Within PET-MAD-S 1.6 (machine-learned potential), NbNiPt (C2/c, monoclinic) (+3% (001) biaxial strain) is found to have a volume of 15 Å³/atom.
RhGe2 (I4/mcm, tetragonal) was studied in HISS, where its volume equals 15 Å³/atom.
K2SnNbO6 (Fm-3m, cubic) was studied in HSE06 (remark: doubtful: it includes the strain energy of another functional's geometry), where its formation enthalpy equals -1.9 eV/atom.
Within r2SCAN+SOC, Hf2TaSn (Cmcm, orthorhombic) is found to have a formation enthalpy of -0.2 eV/atom.
B3As2Sb (I-4m2, tetragonal) (-2% (001) biaxial strain) was studied in WC, where its energy difference ΔE with respect to the unstrained lattice equals 10.88 meV atom⁻¹ and its average in-plane stress (tensile positive) equals -5.861 GPa.
Within PBEsol0, HfSe2 (Pca21) is found to have a volume of 22 Å³/atom.
Within PBEsol, AgMgInS3 (Cm, monoclinic) is found to have a θ_D^el of 231.9 K.
In4BAs2PSb2 (Cm, monoclinic) (-2.4% equibiaxial strain in (001), other strain components zero) was studied in r²SCAN, where its energy difference ΔE with respect to the unstrained lattice equals 14.33 meV atom⁻¹ and its average in-plane stress (tensile positive) equals -3.759 GPa.